Simulation summary

Crystal	Method	Remark	Result
single Mo atom adsorbed on a pseudomorphic Ir bilayer on Rh(111)	r²SCAN+rVV10	not checked against measurements; the program warned about an electronic state; the slab's magnetism may be an artefact; the added element's arrangement is assumed	adatom migration barrier for hopping in the most favourable direction 0.554 eV
Mo monomer on Cu(111) with a quarter of the first-layer atoms replaced by Ta	RPBE	not checked against measurements; the adatom is metastable, as it's lower once it enters or rearranges the surface; the adatom is partly embedded, or the surface buckles under it; functionals disagree on its spin; the added element's arrangement is assumed	adatom migration barrier for hopping in the most favourable direction 0.357 eV; Ea for exchange with a surface atom 0.669 eV
single Pt adatom on a clean TiN(111) slab terminated by Ti	RPBE	the same calculation in r2SCAN+rVV10 missed its lab check on barriers; the program warned about an electronic state; the slab's magnetism may be an artefact	adatom migration barrier for hopping in the most favourable direction 0.234 eV
single Mo adatom on the Mo_0.75W_0.25 surface alloy on Mo(110) (alloyed in the top layer only)	RPBE	not checked against measurements; the added element's arrangement is assumed	adatom migration barrier for hopping in the most favourable direction 0.624 eV
Mo monomer on Ru(0001) with a quarter of the first-layer atoms replaced by Sn	DFT (PBEsol)	not checked against measurements; the added element's arrangement is assumed	adatom migration barrier for hopping in the most favourable direction 1.681 eV; Ea for exchange with a surface atom 1.966 eV
a single H adatom on Co(0001)	RPBE	the same calculation in r2SCAN+rVV10 missed its lab check on barriers	adatom migration barrier for hopping in the most favourable direction 0.160 eV
single Ni adatom on H-terminated Si(111) (one H per surface Si atom)	rev-vdW-DF2	the same calculation in r2SCAN+rVV10 missed its lab check on barriers; the adatom is metastable, as it's lower once it enters or rearranges the surface; it lies within the top layers, so is no ordinary adatom	adatom migration barrier for hopping in the most favourable direction 0.108 eV
single Ru adatom on clean ZrN(100)	r²SCAN+rVV10	this method missed its lab check on barriers; the program warned about an electronic state	adatom migration barrier for hopping in the most favourable direction 1.114 eV
a single Ru adatom on two layers of pseudomorphic Mo on W(110)	DFT (PBEsol)	not checked against measurements; the added element's arrangement is assumed	adatom migration barrier for hopping in the most favourable direction 0.754 eV
individual Al atom on the (110) surface of Ta	RPBE	the same calculation in r2SCAN+rVV10 missed its lab check on barriers	adatom migration barrier for hopping in the most favourable direction 0.375 eV
tantalum adatom on graphene	rev-vdW-DF2	the same calculation in r2SCAN+rVV10 missed its lab check on barriers	adatom migration barrier for hopping in the most favourable direction 0.647 eV
single Ir adatom on the Ir_0.75Zr_0.25 surface alloy on Ir(111) (alloyed in the top layer only)	RPBE	not checked against measurements; functionals disagree on its spin; the added element's arrangement is assumed	adatom migration barrier for hopping in the most favourable direction 0.712 eV; Ea for exchange with a surface atom 1.055 eV
a single N adatom on Ni(111)	r²SCAN+rVV10	this method missed its lab check on barriers	adatom migration barrier for hopping in the most favourable direction 0.555 eV
isolated iridium adatom on the (0001) surface of titanium subjected to 3% tensile biaxial strain	RPBE	not checked against measurements	adatom migration barrier for hopping in the most favourable direction 0.273 eV; Ea for exchange with a surface atom 1.288 eV
single Cu adatom on bare α-quartz SiO2(0001), closed by siloxane bridges	r²SCAN+rVV10	this method missed its lab check on barriers	adatom migration barrier for hopping in the most favourable direction 0.092 eV; second-lowest directional hopping barrier for surface diffusion 0.095 eV
single Mg adatom on clean MgO(100)	r²SCAN+rVV10	this method missed its lab check on barriers	adatom migration barrier for hopping in the most favourable direction 0.305 eV